When Te diffusion along the coincidence interface of Rh(111) with Al-terminated α-Al2O3(0001) (matched at 3:1 surface cells, rotated by 30°, Al2O3 strained by -2.2% and -2.2%) is calculated with RPBE (remark: the same calculation in r2SCAN missed its lab check; an idealized interface; the cell's two interfaces act on each other across the thin layer), the E(substitutional Te) − E(most stable Te state there) is 0.44 eV and the energy difference between the substitutional Te–vacancy pair on Rh sites and the most stable state of Te there is 0.00 eV.